[r2SCAN meta-GGA] ZrAg2Zn3 [P4/mmm, tetragonal]: width of hyperbolic range = 0.00 eV, mean interband ε2 from 800 to 2500 nm = 48
[r2SCAN meta-GGA] Ca4RhP [P4/mmm]: width of hyperbolic range = 0.11 eV, mean interband ε2 from 800 to 2500 nm = 2.9
[r2SCAN meta-GGA] Ta6Mo [R-3m, rhombohedral]: width of hyperbolic range = 0.00 eV, mean interband ε2 from 800 to 2500 nm = 27
[r2SCAN meta-GGA] Ni2IrGe [P4/mmm, tetragonal]: width of hyperbolic range = 0.00 eV, mean interband ε2 from 800 to 2500 nm = 49
[r2SCAN meta-GGA] Hf2ZrZn [P4/mmm, tetragonal]: width of hyperbolic range = 0.00 eV, mean interband ε2 from 800 to 2500 nm = 34
[r2SCAN meta-GGA] ScAgGa [P6_3/mmc, hexagonal]: width of hyperbolic range = 0.00 eV, mean interband ε2 from 800 to 2500 nm = 15
[r2SCAN meta-GGA] BaCu2Sn [P6_3/mmc, hexagonal]: width of hyperbolic range = 0.00 eV, mean interband ε2 from 800 to 2500 nm = 19
[r2SCAN meta-GGA] Ca2RhPt3Sn4 [P-4m2]: width of hyperbolic range = 0.00 eV, mean interband ε2 from 800 to 2500 nm = 39
[r2SCAN meta-GGA] ScCoRuSi2 [I-4m2]: width of hyperbolic range = 0.00 eV, mean interband ε2 from 800 to 2500 nm = 22
[r2SCAN meta-GGA] LiBa2Ag4Al5 [Amm2]: width of hyperbolic range = 0.00 eV, mean interband ε2 from 800 to 2500 nm = 34
[r2SCAN meta-GGA] In5Sn [R32, rhombohedral]: width of hyperbolic range = 0.00 eV, mean interband ε2 from 800 to 2500 nm = 82
[r2SCAN meta-GGA] Sr2PdZn2P3 [P63/mmc]: width of hyperbolic range = 0.44 eV, mean interband ε2 from 800 to 2500 nm = 3.5
[r2SCAN meta-GGA] Ba2Zn2In [Cmmm, orthorhombic]: width of hyperbolic range = 0.00 eV, mean interband ε2 from 800 to 2500 nm = 31
[r2SCAN meta-GGA] Pt8GaAl2 [Immm, orthorhombic]: width of hyperbolic range = 0.00 eV, mean interband ε2 from 800 to 2500 nm = 49
[r2SCAN meta-GGA] Ti2NbAu [P4/mmm, tetragonal]: width of hyperbolic range = 0.00 eV, mean interband ε2 from 800 to 2500 nm = 53
[r2SCAN+rVV10] CaBi2 [I4_1/amd, tetragonal]: width of hyperbolic range = 0.14 eV, mean interband ε2 from 800 to 2500 nm = 35
[r2SCAN+rVV10] Sn4AsTe3 [P4/mmm, tetragonal]: width of hyperbolic range = 0.00 eV, mean interband ε2 from 800 to 2500 nm = 30
[r2SCAN meta-GGA] Sc6Mo7 [R-3m, rhombohedral]: width of hyperbolic range = 0.00 eV, mean interband ε2 from 800 to 2500 nm = 57
[r2SCAN meta-GGA] Nb2W2Mo3 [C2/m]: width of hyperbolic range = 0.00 eV, mean interband ε2 from 800 to 2500 nm = 36
[r2SCAN meta-GGA] FePtAl [Cmcm, orthorhombic]: width of hyperbolic range = 0.00 eV, mean interband ε2 from 800 to 2500 nm = 28
[r2SCAN meta-GGA] Ba2Pt4AuIn3 [P-4m2]: width of hyperbolic range = 0.00 eV, mean interband ε2 from 800 to 2500 nm = 31
[r2SCAN+rVV10] In2Sn2Bi [P-3m1, trigonal]: width of hyperbolic range = 0.00 eV, mean interband ε2 from 800 to 2500 nm = 92
[r2SCAN meta-GGA] SrAu2InGa [I-4m2, tetragonal]: width of hyperbolic range = 0.00 eV, mean interband ε2 from 800 to 2500 nm = 28
[r2SCAN meta-GGA] Y2Pd2In [P4/mbm, tetragonal]: width of hyperbolic range = 0.00 eV, mean interband ε2 from 800 to 2500 nm = 40
[r2SCAN meta-GGA] Sc3NiRh2 [P4/mmm, tetragonal]: width of hyperbolic range = 0.00 eV, mean interband ε2 from 800 to 2500 nm = 34
[r2SCAN meta-GGA] Mg3Cu8Zn [R3m]: width of hyperbolic range = 0.00 eV, mean interband ε2 from 800 to 2500 nm = 27
[r2SCAN meta-GGA] MgZr [P-3m1, trigonal]: width of hyperbolic range = 0.00 eV, mean interband ε2 from 800 to 2500 nm = 49
[r2SCAN meta-GGA] PdAu2In2 [R-3m, rhombohedral]: width of hyperbolic range = 0.00 eV, mean interband ε2 from 800 to 2500 nm = 11
[r2SCAN meta-GGA] PtAu2 [R-3m, rhombohedral]: width of hyperbolic range = 0.00 eV, mean interband ε2 from 800 to 2500 nm = 29
[r2SCAN meta-GGA] DyFe2Ge2 [I4/mmm]: width of hyperbolic range = 0.00 eV, mean interband ε2 from 800 to 2500 nm = 26
[r2SCAN meta-GGA] MoNi12Ge3 [P4/mmm, tetragonal]: width of hyperbolic range = 0.00 eV, mean interband ε2 from 800 to 2500 nm = 55
[r2SCAN meta-GGA] YZn4 [I4/mmm, tetragonal]: width of hyperbolic range = 0.00 eV, mean interband ε2 from 800 to 2500 nm = 43